Computed values

At the transition-state theory on r²SCAN+rVV10 level, the reaction O-H* + RuCp2 → O-Ru(C5H5)* + CpH (RuCp2 = bis(cyclopentadienyl)ruthenium) at a full inhibitor layer of trimethoxy(propyl)silane (bound by Si(nPr)(OMe)3 + H* → SiC5H13O2* + CH4O; 2.8 per nm²), less one molecule per cell, on amorphous SiO2 with 4.1 OH per nm² (1.45 nm² cell, gas at 10 Pa) (remark: not checked against measurements; one patch of a glass that a learned potential made; the slab has a lower form; with estimated vibrations) shows a log10 of the rate constant of desorption of the gaseous product in s⁻¹ (250 °C) of 9.1 and a log10 of the reaction probability per collision (250 °C) of -22.2.